First-principles data

According to DFT (PBE), the (010) zeta-Fe2N-type CV₂ surface (film 5.7 angstroms in thickness) has a workfunction of 3.52 eV.

According to DFT (PBE), the (110) surface of Ti3CoPd2Ge3 (Amm2) (5.3 Å film) has an average nearest-neighbor distance ⟨d_NN⟩ of 2.448 Å, a distance between the top and bottom atomic planes of the slab of 4.979 Å and a shortest interatomic distance of 2.305 Å.

According to DFT-LDA, orthorhombic Zr₃TiSe₈ (Pmm2, No. 25) (remark: doubtful: it includes the strain energy of another functional's geometry) has an E_f of -1.13 eV/atom.

According to revPBE+D3(BJ), the (11-20) surface of AlB3N4 (P3m1) (5.4 Å film) has a CBM depth below vacuum of 2.88 eV.

According to r²SCAN+D3(BJ), an atomically thin sheet of monoclinic SnSSe (Pm, No. 6) (2 layers thick) has an energy of cleavage of 0.30 J/m².

According to DFT (PBEsol), substitutional lithium on the silver site (Li_Ag) in tetragonal Cr₂AgTe₄ (I4₁/amd, No. 141) (substitution level 1/4) has an energy of substitution of -1.15 eV.

At the vdW-DF-cx level, θ-TaN shows a N(E) within ~0.4 eV of E_F of 0.055 states/eV per atom.

At the DFT (r2SCAN) level, substitutional zirconium on the hafnium site (Zr_Hf) in FeB-type HfSi (substitution level 1/16) shows a unit cell dimension a of 6.875 Å, a lattice constant b of 3.774 Å, a length of lattice vector c of 5.232 Å, an average bond length at the dopant site (7 nearest neighbors) of 2.757 Å and a per-atom volume change ΔV/V_0 of 0.269 %.